Simulation summary

CHC adsorbed on Mo/Si-terminated tetragonal MoSi2(110) by rev-vdW-DF2 -> shortest bond from adsorbate C to surface Mo 1.98 Å, shortest bond from adsorbate C to surface Si 2.11 Å, C-C bond length within the adsorbate 1.41 Å, C-H bond length within the adsorbate 1.10 Å